Simulation summary

According to vdW-DF-cx, TaIr₂ (Fd-3m, #227) has a density of states N(E) averaged over approximately E_F ± 0.2 eV of 1.199 states/eV per atom. According to HSE06 hybrid DFT, InSbSe2 (P4/mmm) has a formation energy of -0.23 eV per atom. At the N12 level, Mg₄La₂PtCd (Amm2, #38) shows a formation energy of -0.37 eV per atom. According to DFT-LDA, Li7In (P-1) has a density of states N(E) averaged over approximately E_F ± 0.2 eV of 0.375 states/eV per atom, a shear modulus (VRH average) of 11.59 GPa, a Young's modulus (Voigt–Reuss–Hill average) of 29.75 GPa, a ν (Hill average) of 0.284, an aggregate compressional wave velocity V_P of 4.456 km/s and a transverse elastic wave velocity in the polycrystal of 2.449 km/s. At the GGA-PBEsol level, Cu3AgGa2Al2Te8 (C2) (+1.6% biaxial strain in the (001) plane) shows an elastic strain energy of 4.138 meV/atom and a mean in-plane stress σ_∥ (positive = tensile) of 1.464 GPa. According to HSE06 hybrid DFT, CuAuInAlTe4 (I-4) (+0.8% biaxial strain in the (110) plane) has a lattice constant a of 6.226 angstrom, a unit cell dimension c of 12.61 angstrom, a density of 6.202 g/cm3, an average nearest-neighbour interatomic distance of 2.657 angstrom, a shortest Au–neighbor distance in the first coordination shell of 2.743 angstrom and a maximum first-shell bond length around gold of 2.752 angstrom. According to GGA-PBEsol, BeAu₂F₄ (I-42m, #121) has a power reflection coefficient at 589 nm of 13.28 %, a n at 589 nm of 2.082, an optical constant k at λ = 589 nm of 0.324, a n at 193 nm of 1.567 and an optical constant k at λ = 193 nm of 0.684. At the HSEsol level, D022 VAl₃ (I4/mmm, #139) (ε_biax = +2% in the (110) plane) shows a density of states N(E) averaged over approximately E_F ± 0.2 eV of 0.125 states/eV per atom. According to r2SCAN meta-GGA, AgNi₈In₃ (R3m, #160) (at 2.5 GPa) has a lattice constant a of 4.812 angstrom, a unit cell dimension c of 23.57 angstrom, a density of 9.716 g/cm3, an average nearest-neighbour interatomic distance of 2.522 angstrom, a shortest Ag–neighbor distance in the first coordination shell of 2.794 angstrom and a maximum first-shell bond length around silver of 2.901 angstrom. At the HSE06 hybrid DFT level, SnSiO4 (P312) (P312 order with 12% unlike pairs) shows a ΔE relative to the P63 configuration of 20.75 meV/atom. At the GGA-PBEsol level, EuCo₄P₃ (P4/mmm, #123) (ε_biax = +2% in the (001) plane) shows a lattice constant a of 3.716 angstrom, a unit cell dimension c of 7.694 angstrom, a density of 7.513 g/cm3, an average nearest-neighbour interatomic distance of 2.292 angstrom, a shortest Co–neighbor distance in the first coordination shell of 2.181 angstrom and a maximum first-shell bond length around cobalt of 2.249 angstrom. According to r2SCAN meta-GGA, W₄Ta₃ReSn₄ (Amm2, #38) has an average volume per atom of 19.4 Å^3/atom.